Calculated properties

| compound | case | method | remark | mean bond length of Sr [Å] | shortest bond of Sr [Å] | effective coordination number of Sr | largest displacement of Sr from its ideal site [Å] | mean bond length of Hf [Å] | shortest bond of Hf [Å] |
|---|---|---|---|---|---|---|---|---|---|
| perovskite SrHfO3 with 1 In for Hf and 1 Nb for Hf in 8 formula units | lowest arrangement found, stress-free, space group P-1 | r2SCAN+rVV10 | not checked against measurements | 2.684 | 2.471 | 8.2 | 0.22 | 2.076 | 2.040 |